{"formula": "the aqueous cleavage of the Si-N bond of Si(OH)3-NHSiF3 (a cluster model of silicon nitride) by HF with H3O⁺", "case": "3 further explicit waters, etchant at 1 mol/L, its parts already together, associative path", "xc": "ωB97M-V/C-PCM//B3LYP-D4", "remark": "this method missed its lab check; in ωB97M-V/SMD it lies below a neighboring minimum, so is no barrier from that side", "Gibbs energy ΔG of transition state 2 (transfer of hydrogen) relative to the infinitely separated reactants at 25 °C [kJ mol⁻¹]": 38.0}
{"formula": "Rh(CH3C(O)CHC(CH2)O)(CO)2 adsorbed on Rh(111)", "xc": "optB88-vdW//rev-vdW-DF2", "remark": "the same calculation in rev-vdW-DF2 missed its lab check", "formation energy w.r.t. Rh(s) + CH₄(g) + H₂O(g) + H₂(g) [eV]": 6.17}
{"formula": "gas-phase reaction B(OEt)3 + H2S → B(OEt)2(SH) + EtOH", "xc": "PBE0-D3(BJ)", "remark": "not checked against measurements", "ΔH_rxn at 298 K [kJ mol⁻¹]": 62.1, "ΔS of reaction at T = 298 K and p = 1 bar [J/(mol K)]": 31}
{"formula": "reaction Mo((CH3)3CN)2Cl2* → Mo(CH3C(CH2)(CH3)N)((CH3)3CN)Cl2* + H* on Mo(110)", "xc": "harmonic transition-state theory on RPBE//rev-vdW-DF2", "remark": "it probably has a faster way to split", "log10 k_fwd (s⁻¹) at 200 °C": 5.3, "log10 k_fwd (s⁻¹) at 300 °C": 6.6, "log10 k_fwd (s⁻¹) at 400 °C": 7.6, "log10(k_rev/s⁻¹) at 300 °C, per site at unit coverages": 5.7, "log10 of the reactive sticking coefficient at 300 °C": 0.0}
{"formula": "α-BW", "sg": "No. 141", "case": "r2SCAN structure", "xc": "HSE06 + Boltzmann transport with a constant mean free path", "remark": "the same calculation in r2SCAN missed its lab check", "effective carrier density derived from the magnitude of the averaged Hall coefficient at 295 K [×10²² cm⁻³]": 5.94, "295 K Hall mobility per nm of MFP [cm²/(V s)]": 0.984}
{"formula": "Ge dangling bond (backed by three Ge) with added H near the interface of nitrided GeO2 on Ge(001)", "case": "0.9 Å into the Ge from interface 1", "xc": "r2SCAN", "remark": "one site in one model; shallow levels aren't counted; a lower structure may be missing", "stable charge state throughout the Ge band gap [e]": 0.00}
{"formula": "the aqueous cleavage of the Si-Si bond of SiH(SiH3)(OH)-SiH3 (a cluster model of silicon) by water", "case": "3 further explicit waters, in pure water, associative path", "xc": "ωB97M-V/SMD//B3LYP-D4", "remark": "this method missed its lab check", "largest free energy barrier at 25 °C measured from the reactants or any preceding minimum [kJ mol⁻¹]": 100.0, "base-10 logarithm of the per-bond Eyring rate (s⁻¹) in neat water at 25 °C": -4.7}
{"formula": "amorphous HfO₂ with 6.7 OH per 100 Å² of surface", "case": "reaction O-H* + SiMe3(NEt2) → O-SiMe3* + HNEt2 (SiMe3(NEt2) = (diethylamino)trimethylsilane), 1.19 nm² cell", "xc": "optB88-vdW//r2SCAN+rVV10", "remark": "r2SCAN+rVV10 missed its lab check on barriers; one patch of a glass that a learned potential made; the saddle covers only part of the step", "activation energy E_a referenced to the adsorbed state [eV]": 0.78, "transition-state energy relative to the separated reactants [eV]": -0.42}